rhombohedral TaSeS in R3m, rhombohedral, superlattice with 1/1 periodicity by DFT-LDA → mean atomic volume 20 Å3/atom